First-principles data

crystal & symmetry & case & method & nearest-neighbour distance dNN of Mn (neighbour: O), charge +7 [Å] & nearest-neighbour distance dNN of Mn (neighbour: O), charge +5 [Å] & nearest-neighbour distance dNN of Mn (neighbour: O), charge +4 [Å] & nearest-neighbour distance dNN of Mn (neighbour: O), charge +3 [Å] & nearest-neighbour distance dNN of Mn (neighbour: O), charge +2 [Å] & nearest-neighbour distance dNN of Mn (neighbour: O), charge +1 [Å] \\
\hline
Aurivillius-phase strontium bismuth tantalate & Cmc21 & interstitial manganese (Mn_i) & DFT-HSE06 & 1.60 & 1.65 & 1.76 & 1.87 & 1.86 & 1.99 \\